DFT results

Task: estimate the r2SCAN result for lithium incorporated on the gallium sublattice (LiGa) in luzonite Ga$_{3}$AlAs$_{4}$ (space group P$\bar{4}$3m) (chemically ordered alloy).
Answer: shortest Li–As separation, defect charge 0 2.45 Å, Δr(Li) from the lattice site, q = 0 0.02 Å, shortest Li–As separation, defect charge -1 2.42 Å, Δr(Li) from the lattice site, q = -1 0.01 Å, shortest Li–As separation, defect charge -2 2.43 Å and Δr(Li) from the lattice site, q = -2 0.01 Å